DFT results

| Crystal | Symmetry | Case | Theory | Remark | Result |
|---|---|---|---|---|---|
| ScAgSSe | R3m | - | GAM | doubtful | effective mass of electrons 0.95 m0 |
| Nb4AgPd | Cmmm | - | DFT-PBEsol | - | volume 16.7 Å^3/atom |
| SrCO3 | R3m | +2% uniaxial strain along [1-100] | DFT-r2SCAN | - | mean transverse strain ε_trans -0.672 % |
| Sc2CuAgSn2S6 | Cm | +1% uniaxial strain along [100] | DFT-PBEsol | - | lowest optical phonon frequency at Γ (imaginary shown as negative) 32.22 cm-1 |
| LaAgInGa2 | Imm2 | - | MS0 | - | volume 21.9 Å^3/atom |
| YCuSnS3 | Ama2 | - | PET-OMat-S (machine-learned potential) | - | volume 22.1 Å^3/atom |
| CoI3 | R-3 | at 3 GPa | DFT-HSE06 | - | calculated VBM–CBM gap 1.34 eV |
| AgAlC4N4 | P-43m | - | DFT-r2SCAN | - | lowest optical phonon frequency at Γ (imaginary shown as negative) 29.57 cm-1; mean electronic dielectric constant ε_∞ 2.201; directionally averaged long-wavelength refractive index 1.484; signed birefringence (n_ε − n_ω) 0.000 |
| monoclinic As2Se3 | P21/c | -2% uniaxial strain along [001] | HSE06+D3(BJ) | - | lowest optical phonon frequency at Γ (imaginary shown as negative) 24.60 cm-1 |
| CoIr3Sb4TeSe3 | R3 | - | vdW-DF | - | calculated VBM–CBM gap 0.59 eV |
| LaFeF6 | Fm-3m | +1.6% biaxial strain in the (110) plane, other dimensions held | DFT-HSE06 | - | net magnetization 0.62 μB/atom |
| TiNbWRu | Pmmm | - | DFT-PBEsol | - | enthalpy of formation -0.29 eV atom⁻¹ |
| Cd3STe2 | P-3m1 | on the lattice of Ca3STe2 | WC | - | density of states within about 0.2 eV of the Fermi energy 0.429 states/eV per atom |
| BaGeAs2O8 | C2/m | -2% biaxial strain in the (001) plane | DFT-PBEsol | - | E_strain 6.381 meV atom⁻¹; average in-plane stress (tensile positive) -3.756 GPa |
| Sn2F3Br | Cmcm | - | r2SCAN+SOC | - | enthalpy of formation -2.04 eV atom⁻¹ |
| Sc3InO6 | R-3 | - | TPSSh | - | calculated VBM–CBM gap 5.04 eV |